Calculations on a Si atom (bonded to 3 C and N; Si-C 1.86 to 1.88 Å, Si-N 1.88 Å) of intact adsorbed SiMe3(NHSiMe3) on clean (0001) surface of β-Si3N4 (0.67 nm⁻² coverage) with PBEsol ΔSCF on r2SCAN+rVV10 geometries (remark: not checked against measurements; the surface is metastable, as it has a lower form; at best metastable, as a reacted form is lower) yield a ΔBE(Si 2p3/2) relative to Si bonded to N and 3 C in gas-phase SiMe3(NHSiMe3) of 0.97 eV.
With HSE06 on r2SCAN geometries, we obtain for a Zn atom (bonded to 5 O; 3.78 Å from the defect) at an O vacancy (charge +2; the missing O was bonded to 2 Ga and 1 Zn; nearest metals Ga at 1.8 Å, Zn at 1.9 Å, Ga at 2.7 Å, In at 3.1 Å and Zn at 3.1 Å) in amorphous mixed oxide of indium, gallium and zinc in the atomic proportions 1:3:6 (remark: such values missed their lab check; a learned potential made the glass) a nuclear quadrupole coupling constant C_Q of ⁶⁷Zn of 6.0 MHz.
With HSE06, we obtain for hydrogen interstitial near the heterointerface of an amorphous La2O3 film on amorphous SiO2 (a-La2O3 side, 4.0 Å from interface 1, nearest neighbors 1 La and 1 O (q = +1), 3 La (q = -1)) (remark: one site in one model) a net spin moment, q = -1 of 0.00 μ_B, a shortest bond length of the H atom, to La, charge state -1 of 2.436 Å and an IAO charge of the H atom, charge state -1 of -0.28 e.
With r2SCAN + Landauer transport, we obtain for the asymmetric tilt GB with tilt axis [110], misorientation angle 12.7° and boundary planes (-6 6 7) and (-7 7 5) in CsCl-type NiAl (remark: this method missed its lab check on pure metals' clean boundaries; a form of nearly equal energy has another resistance) a specific resistance (resistance × area) of 0.376 fΩ m², a mean electron reflectance of 28.8 % and a Landauer conductance divided by cross-sectional area of 0.7650 ×10¹⁵ S/m².
Calculations on the short-circuited TiN(111)/Pca2_1-Hf0.5Zr0.5O2(001)/TiN(111) heterostructure with each electrode terminated by its Ti plane (8 cation planes thick, ordered alloy, rock-salt TiN strained to fit the film, abrupt single-domain model, polarization counted from cubic fluorite, with 1/2 O removed and 1/2 F added for each outermost cation at its top interface, polarized away from the top interface) with PBEsol on r2SCAN+rVV10 geometries (remark: not checked against measurements; the film became distorted at an interface) yield an internal electric field along the film normal (positive along the polarization) of -2.6 MV/cm.
With DD-RSH-CAM, we obtain for interstitial Na in cubic La2O3 [Ia-3] (remark: r2SCAN misplaces the host's 4f levels; a lower state may be missing; a less sure level; may be too shallow; the host's gap may be too wide; this method missed its lab check) a (0/+) thermodynamic transition level above the valence band edge of 5.41 eV and a donor ionization energy (0/+) of 0.81 eV.
Calculations on HCHO* → HCO* + H* on acac-precovered Ir(111) (3.1 acac/nm²) (1.61 nm² cell, acac: acetylacetonate) with harmonic transition-state theory on RPBE//rev-vdW-DF2 (remark: the layer has a lower arrangement that the search missed; the layer rearranges into a higher form than its reference, and a lower one may exist; the search may have missed a lower arrangement of the layer; any barrier to entering the layer is left out; the saddle is mainly another motion than the bond's breaking) yield a log10(reaction probability per collision from the gas) at 300 °C, site blocking by the layer ignored of -8.2.
With r2SCAN+rVV10, we obtain for perovskite (SrHfO3)_8 containing 1 Hf-site Zn and 2 Sr-site La (lowest-energy config. found, stress σ = 0, s.g. P1) (remark: not checked against measurements) an average Sr–ligand bond length of 2.664 Å, a min. Sr bond length of 2.458 Å, an effective co-ordination number of strontium of 7.7, a maximum Sr displacement from the ideal position of 0.29 Å, an average La–ligand bond length of 2.560 Å and a min. La bond length of 2.364 Å.
With r2SCAN+rVV10, we obtain for the Ir(111)/Pca2_1-Hf0.5Zr0.5O2(111)/Ir(111) junction in short circuit (6 cation planes thick, ordered alloy, fcc Ir strained to fit the film, abrupt single-domain model, polarization counted from cubic fluorite, with 1/2 O added for each outermost cation at its top interface, polarized away from the top interface, at the interface that the polarization points toward) (remark: not checked against measurements) a number of contacts per unit area between film O and electrode Ir atoms of 6.6 per nm², a d_min(O_film–Ir_electrode) of 2.03 Å, an average O(film)–Ir(electrode) bond length of 2.08 Å, a number of contacts per unit area between film Zr and electrode Ir atoms of 15.5 per nm², a d_min(Zr_film–Ir_electrode) of 2.91 Å and an average Zr(film)–Ir(electrode) bond length of 3.34 Å.
Calculations on an As vacancy near the interface of HfO2 on GaAs(110) (5.0 Å into the GaAs from interface 1, the upper (110) face of GaAs against HfO2, at a site bonded to 4 Ga) with HSE06 (remark: one site in one model; one charge is only metastable; this method missed its lab check) yield a vertical transition level relative to the valence band maximum of GaAs, q = +2 → +1 of 0.50 eV, a relaxation energy after the vertical transition from charge +2 to +1 of 0.81 eV and a mass-weighted structural difference between the equilibrium geometries in charge states +2 and +1 of 13.1 amu^½ Å.
With DD-r2SCAN, we obtain for P on S's site in zinc-blende ZnS [F-43m] (net spin 0 μB at charge +1 and 1 μB at charge 0) (remark: a lower electronic state was found; such values missed their lab check) a relaxation energy in charge state +1, from the equilibrium geometry of charge state 0 of 0.77 eV and a relaxation energy in charge state 0, from the equilibrium geometry of charge state +1 of 2.93 eV.
With HISS, we obtain for O at an interstitial site near the interface between (001)-oriented bixbyite In2O3 and an amorphous Al2O3 overlayer (a-Al2O3 side, 5.0 Å from interface 1, nearest neighbors 2 Al and 1 O (q = 0), 3 Al (q = -2)) (remark: one site in one model; its depth differs with its charge; the same calculation in HSE06 missed its lab check) an E(0/-2) − E_V in bixbyite In2O3 of 2.60 eV.